Calculated properties

crystal & symmetry & functional & remark & result \\
\hline
triclinic C$_{20}$H$_{26}$N$_4$NiO$_8$ & P-1 & r2SCAN+rVV10 & - & field gradient Vzz (Ni) -19.9 ×10²¹ V/m²; field gradient's asymmetry (Ni) 0.32; quadrupole coupling size (Ni) 77.8 MHz; highest NQR line (Ni) 39.5 MHz \\
tetragonal ScPd$_4$Au$_3$ & I4/mmm & r2SCAN & metallic, and in good metals electrons carry most of the heat & bulk over shear modulus 3.40; longitudinal sound speed 4.06 km/s; transverse sound speed 1.86 km/s; mean sound speed 2.10 km/s; Debye temperature 247 K; minimum lattice thermal conductivity 0.67 W/(m K) \\
Rb2NpO2Cl4 & C2/m & r2SCAN+U & - & field gradient Vzz (Rb) -1.35 ×10²¹ V/m²; field gradient's asymmetry (Rb) 0.76; quadrupole coupling size (Rb) 4.35 MHz; highest NQR line (Rb) 2.37 MHz; field gradient Vzz (O) 2.17 ×10²¹ V/m²; field gradient's asymmetry (O) 0.15 \\
orthorhombic RbPuOsO$_6$ & Imma & r2SCAN & - & magnetisation 0.26 T; spin polarisation at Fermi level 14 % \\
tetragonal BaAuGa$_2$Ge & I-4m2 & r2SCAN & - & unscreened plasma energy of free electrons 3.62 eV; least unscreened plasma energy over polarisations 2.53 eV; lowest plasmon 11.78 eV; plasmonic quality −ε1/ε2 at 633 nm 0.19; sunlight absorbed by an opaque piece 37 %; daylight through a 10 nm film 23 % \\
monoclinic Ca$_3$Mg$_7$In$_4$ & C2/m & r2SCAN & - & interband ε2 (3 eV) 9.5; interband ε2 (5 eV) 3.1 \\
triclinic BiMnO(AsO$_4$) & P-1 & r2SCAN+U & - & elastic constant (C24) 7.5 GPa; elastic constant (C25) 4.1 GPa; elastic constant (C26) -30.1 GPa; elastic constant (C34) -0.1 GPa; elastic constant (C35) 13.1 GPa; elastic constant (C36) 12.1 GPa \\
PuNp$_{2}$Sr$_{3}$N$_{6}$ & #12 & r2SCAN & - & states at Fermi level with spin-orbit coupling 0.43 per eV per atom \\
Nb3Ru & Fm-3m & r2SCAN & - & states at the Fermi level per eV per atom of its element (Nb 4d) 0.48; states at the Fermi level per eV per atom of its element (Ru 4d) 0.54 \\
tetragonal LaZn$_{11}$ & I4$_1$/amd & r2SCAN & - & permittivity at 633 nm (ε1) -10; permittivity at 633 nm (ε2) 48 \\
orthorhombic Sr$_4$CoFeO$_8$ & Cmmm & HSE06 & - & calculated least direct gap 1.37 eV \\
trigonal YCuZnP$_2$ & P3m1 & r2SCAN & - & distance to the next valence band 0.00 eV \\